{"compound": "polar Pca2₁ phase of HfO2 with 12.5 cat.% Al and F on 6.25% of anion sites", "system": "at zero stress, single quasirandom Hf28Al4O60F4 supercell without domain walls, tensor axes: 1 long axis, 3 along P (P = 0 in fluorite)", "method": "r2SCAN meta-GGA", "remark": "not checked against measurements; a more distorted form of the stress-free polar phase is lower", "elastic constant C44 [GPa]": 82, "elastic constant C55 [GPa]": 47, "elastic constant C66 [GPa]": 97}
{"compound": "InGaZnO4 in a low-density amorphous state at 5.53 g/cm³", "system": "In atom (with a share of the trapped electrons; neighbours O at 2.18, 2.23, 2.28 and 2.38 Å; nearest metal Zn at 2.57 Å; 1.72 Å from the defect) at an O vacancy holding one H (charge -1; as H on metal; the missing O was bonded to 3 In and 1 Zn; nearest metals In at 1.7 Å, Zn at 2.0 Å, In at 2.5 Å, In at 2.7 Å and In at 2.8 Å)", "method": "r2SCAN meta-GGA", "remark": "not checked against measurements; a learned potential made the glass; it may ionize in a larger cell; metals trap two of the electrons, and in HSE06 such forms are almost never as stable as charge +1; without the cell's charged background, about 0.2 eV higher per unit of positive charge; with the core hole its sign may differ", "initial-state ΔBE(In 1s) vs. the In mean in the defect-free film [eV]": -0.10, "initial-state In 1s core-level binding energy shift relative to the same atom in the defect-free structure [eV]": -0.23}